Calculated properties

Ga6N5P (Cm), neutral N vacancy (site 2 of 5), 24-atom cell, from the pure elements / DFT-PBEsol / formation enthalpy 2.8 eV
(110) rock-salt TaC surface, 7.9 Å film / optB88-vdW (remark: doubtful: it includes the strain energy of another functional's geometry) / γ_surf 3.5 J/m2; vs experimental value: TaC (phase not stated): mean surface energy 1.29 J/m² (1373 K)